Fr2TeCl6 [Fm-3m], +1.6% biaxial strain in the (110) plane
functional: PBEsol
remark: doubtful
hole eff. mass (directional harmonic avg.): 2.267 m_0